Simulation summary

crystal & symmetry & system & method & remark & result \\
\hline
m-HfO2 & - & iridium incorporated on the hafnium sublattice, charge -2, spin 1/2, about C1 symmetry, nucleus: O with 3 Hf at 2.04 to 2.13 Å, 3.03 Å from the atom with the most spin & r2SCAN on HSE06 geometries & this charge is never the stable one; in a test radical the isotropic part was over 25% off the all-electron value & isotropic hyperfine interaction with the oxygen-17 nucleus -5.94 MHz; ¹⁷O anisotropic HFCC A_aniso (A∥ = A_iso + 2A_aniso) -1.41 MHz \\
ZnO & - & technetium incorporated on the zinc sublattice, charge +1, spin 2, about Cs symmetry, nucleus: O with 3 Zn at 1.99 to 2.01 Å and 1 Tc at 2.10 Å, 2.1 Å from the atom with the most spin & HSE06 hybrid DFT & - & isotropic hyperfine interaction with the oxygen-17 nucleus 0.37 MHz; ¹⁷O anisotropic HFCC A_aniso (A∥ = A_iso + 2A_aniso) 1.47 MHz; ¹⁷O C_Q -0.64 MHz; asymmetry of the EFG tensor 0.78; local spin population from Voronoi analysis 0.048 electrons; local p-channel spin population (PAW-sphere projection) 0.009 electrons \\
β-Ga2O3 & C2/m & Be on Ga's site next to Ge on Ga's site, charge +1, spin 1/2, on the Ga site with 4 O at a mean 1.84 Å and the Ga site with 4 O at a mean 1.84 Å, about C1 symmetry, nucleus: O with 1 Be at 1.60 Å and 2 Ga at 1.84 to 1.95 Å, 2.65 Å from the atom with the most spin & r2SCAN on HSE06 geometries & in a test radical the isotropic part was over 25% off the all-electron value & isotropic hyperfine interaction with the oxygen-17 nucleus -8.18 MHz; ¹⁷O anisotropic HFCC A_aniso (A∥ = A_iso + 2A_aniso) -9.75 MHz \\
low quartz (SiO2) & - & interstitial lithium atom paired with aluminum incorporated on the silicon sublattice, charge +1, spin 1/2, about C1 symmetry, nucleus: O with 2 Si at 1.59 to 1.64 Å, 2.58 Å from the atom with the most spin & PBEsol on HSE06 geometries & HSE06, which gave the structure, may spread the hole too far & isotropic hyperfine interaction with the oxygen-17 nucleus -0.75 MHz; ¹⁷O anisotropic HFCC A_aniso (A∥ = A_iso + 2A_aniso) -9.04 MHz; ¹⁷O C_Q -4.88 MHz; local spin population from Voronoi analysis 0.054 electrons \\
HfSiO4 & I41/amd & B on Si's site next to F on O's site, charge -1, spin 1/2, about Cs symmetry, nucleus: O with 1 B at 1.46 Å and 2 Hf at 2.09 to 2.21 Å, 1.46 Å from the atom with the most spin, mean of 2 alike & DD-PBE0 on HSE06 geometries & this charge is never the stable one & isotropic hyperfine interaction with the oxygen-17 nucleus -28.8 MHz; ¹⁷O anisotropic HFCC A_aniso (A∥ = A_iso + 2A_aniso) -5.52 MHz; ¹⁷O C_Q -3.94 MHz; local spin population from Voronoi analysis 0.042 electrons \\
HfZrO4 & Pc & Al on Hf's site next to Al on Zr's site, polar orthorhombic phase, Hf and Zr in alternate (001) planes, charge -1, spin 1/2, about C1 symmetry, nucleus: O with 2 Hf at 2.00 to 2.19 Å and 1 Zr at 2.14 Å, 2.69 Å from the atom with the most spin & PBEsol on HSE06 geometries & this charge is never the stable one & isotropic hyperfine interaction with the oxygen-17 nucleus -6.76 MHz; ¹⁷O anisotropic HFCC A_aniso (A∥ = A_iso + 2A_aniso) -12.8 MHz; ¹⁷O C_Q 1.66 MHz; local spin population from Voronoi analysis 0.080 electrons \\
monoclinic ZrO2 & P21/c & Ga on Zr's site next to Ta on Zr's site, charge +1, spin 1/2, about C1 symmetry, nucleus: O with 1 Ga at 2.15 Å and 2 Zr at 2.27 to 2.30 Å, with the most spin & PBEsol on HSE06 geometries & a lower, rearranged state exists & isotropic hyperfine interaction with the oxygen-17 nucleus -22.7 MHz; ¹⁷O anisotropic HFCC A_aniso (A∥ = A_iso + 2A_aniso) -88.1 MHz; ¹⁷O C_Q -8.52 MHz; local spin population from Voronoi analysis 0.613 electrons \\
α-Al2O3 & R-3c & oxygen interstitial paired with yttrium incorporated on the aluminum sublattice, charge +1, spin 1/2, about C1 symmetry, nucleus: O with 3 Al at 1.82 to 1.95 Å and 1 Y at 2.08 Å, 2.38 Å from the atom with the most spin & PBEsol on HSE06 geometries & - & isotropic hyperfine interaction with the oxygen-17 nucleus -4.33 MHz; ¹⁷O anisotropic HFCC A_aniso (A∥ = A_iso + 2A_aniso) -6.35 MHz; ¹⁷O C_Q 2.73 MHz; local spin population from Voronoi analysis 0.035 electrons \\
cassiterite (SnO2) & - & chromium incorporated on the tin sublattice, charge +2, spin 1, about C2v symmetry, nucleus: O with 1 Cr at 1.67 Å and 2 Sn at 2.24 Å, 1.67 Å from the atom with the most spin & r2SCAN on HSE06 geometries & in a test radical the isotropic part was over 25% off the all-electron value & isotropic hyperfine interaction with the oxygen-17 nucleus 5.72 MHz; ¹⁷O anisotropic HFCC A_aniso (A∥ = A_iso + 2A_aniso) 1.20 MHz \\
hexagonal La2O3 & P-3m1 & germanium incorporated on the lanthanum sublattice, charge 0, spin 1/2, about C3v symmetry, nucleus: O with 1 Ge at 1.93 Å and 3 La at 2.51 to 2.56 Å, 1.93 Å from the atom with the most spin, mean of 3 alike & DD-PBE0 on HSE06 geometries & this charge is never the stable one & isotropic hyperfine interaction with the oxygen-17 nucleus -100 MHz; ¹⁷O anisotropic HFCC A_aniso (A∥ = A_iso + 2A_aniso) -20.2 MHz; ¹⁷O C_Q -4.62 MHz; local spin population from Voronoi analysis 0.139 electrons \\
rutile GeO2 & - & cobalt incorporated on the germanium sublattice, charge 0, spin 1/2, about D2h symmetry, nucleus: O with 3 Ge at 1.87 to 1.91 Å, 3.35 Å from the atom with the most spin, mean of 4 alike & HSE06 hybrid DFT & - & isotropic hyperfine interaction with the oxygen-17 nucleus -0.27 MHz; ¹⁷O anisotropic HFCC A_aniso (A∥ = A_iso + 2A_aniso) -0.42 MHz; ¹⁷O C_Q 8.06 MHz; asymmetry of the EFG tensor 0.08; local spin population from Voronoi analysis 0.000 electrons \\
anatase TiO2 & I41/amd & Ni on Ti's site, charge -1, spin 1/2, about D2d symmetry, nucleus: O with 2 Ti at 1.86 to 1.93 Å and 1 Ni at 1.98 Å, 1.98 Å from the atom with the most spin, mean of 4 alike & HSE06 hybrid DFT & - & isotropic hyperfine interaction with the oxygen-17 nucleus -42.3 MHz; ¹⁷O anisotropic HFCC A_aniso (A∥ = A_iso + 2A_aniso) -5.36 MHz; ¹⁷O C_Q -2.66 MHz; asymmetry of the EFG tensor 0.20; local spin population from Voronoi analysis 0.028 electrons; s-orbital spin population in the atom's PAW sphere 0.005 electrons \\
cubic Y2O3 & Ia-3 & hafnium incorporated on the yttrium sublattice paired with fluorine incorporated on the oxygen sublattice, charge -1, spin 1/2, on the Y site with 6 O at a mean 2.28 Å, about C1 symmetry, nucleus: O with 4 Y at 2.22 to 2.30 Å, 4.07 Å from the atom with the most spin & DD-PBE0 on HSE06 geometries & - & isotropic hyperfine interaction with the oxygen-17 nucleus -17.8 MHz; ¹⁷O anisotropic HFCC A_aniso (A∥ = A_iso + 2A_aniso) -3.88 MHz; ¹⁷O C_Q 0.94 MHz; local spin population from Voronoi analysis 0.071 electrons \\
MgO & - & magnesium monovacancy paired with fluorine incorporated on the oxygen sublattice, charge 0, spin 1/2, about C4v symmetry, nucleus: O with 5 Mg at 2.01 to 2.06 Å, 3.06 Å from the atom with the most spin, mean of 4 alike & PBEsol on HSE06 geometries & HSE06, which gave the structure, may spread the hole too far & isotropic hyperfine interaction with the oxygen-17 nucleus -1.45 MHz; ¹⁷O anisotropic HFCC A_aniso (A∥ = A_iso + 2A_aniso) -7.17 MHz; ¹⁷O C_Q 1.08 MHz; local spin population from Voronoi analysis 0.046 electrons \\
InGaZnO4 & P2/m & Re on Ga's site, Ga and Zn ordered in rows, charge +2, spin 1, about Cs symmetry, nucleus: O with 1 Re at 1.96 Å and 3 In at 2.25 to 2.31 Å, 1.96 Å from the atom with the most spin & DD-PBE0 on HSE06 geometries & - & isotropic hyperfine interaction with the oxygen-17 nucleus -2.28 MHz; ¹⁷O anisotropic HFCC A_aniso (A∥ = A_iso + 2A_aniso) 4.83 MHz; ¹⁷O C_Q -2.49 MHz; local spin population from Voronoi analysis 0.117 electrons \\
tetragonal SrTiO3 & I4/mcm & Rh on Ti's site, charge +1, spin 1, about C1 symmetry, nucleus: O with 1 Rh at 1.86 Å, 1 Ti at 2.14 Å and 2 Sr at 2.68 to 2.75 Å, 1.86 Å from the atom with the most spin & PBEsol on HSE06 geometries & some of the distortion may be the host's own & isotropic hyperfine interaction with the oxygen-17 nucleus -4.31 MHz; ¹⁷O anisotropic HFCC A_aniso (A∥ = A_iso + 2A_aniso) 11.7 MHz; ¹⁷O C_Q -3.38 MHz; local spin population from Voronoi analysis 0.308 electrons \\